DFT results

HSE06 hybrid DFT gives As on Si's site next to vanadium (V, which isn't a vacancy) on Si's site in 4H-SiC (P63mc) (4H polytype, charge 0, spin 1, on the hexagonal site of Si and the quasi-cubic site of Si, about Cs symmetry, nucleus: Si with 4 C at 1.85 to 1.90 Å, 3.02 Å from the atom with the most spin, mean of 2 alike) (remark: the isotropic part lacks core polarization) a Si-29 contact hyperfine constant of -17.6 MHz and an anisotropic ²⁹Si hyperfine constant b (A∥ = a + 2b) of -0.97 MHz. HSE06 hybrid DFT predicts that substitutional Pt neighboring substitutional Zn in silicon-I (charge -1, spin 1/2, about Cs symmetry, nucleus: Si with 4 Si at 2.35 to 2.36 Å, 5.9 Å from the atom with the most spin, mean of 2 alike) (remark: sensitive to the k-mesh; the isotropic part lacks core polarization) has a Si-29 contact hyperfine constant of -24.3 MHz and an anisotropic ²⁹Si hyperfine constant b (A∥ = a + 2b) of -3.51 MHz.